Calculated properties

Task: estimate the r2SCAN result for Be diffusion along the coincidence interface of Rh(111) with Ti-terminated TiN(111) (matched at 16:13 surface cells, rotated by 13.9°, TiN strained by -0.4% and -0.4%) (remark: this method missed its lab check; an idealized interface; metastable, as the host can rebuild around the defect).
Answer: E(Be_Rh + V_Rh pair) − E(most stable Be state there) 1.42 eV